Computed values

compound & system & method & remark & ⁷¹Ga QCC (C_Q) [MHz] & EFG tensor asymmetry \\
\hline
a-InGaZnO4 & Ga atom (bonded to 5 O; to 4 O without the defect; 2.56 Å from the defect) at an O vacancy holding two H (charge +2; as one H on metal and a hydroxyl; the missing O was bonded to 1 In and 2 Ga; nearest metals Ga at 1.9 Å, Ga at 2.1 Å, In at 2.3 Å, Zn at 2.9 Å and Zn at 3.1 Å) & r2SCAN meta-GGA & such values missed their lab check; a learned potential made the glass; includes a lasting rearrangement of the glass & -28.8 & 0.89 \\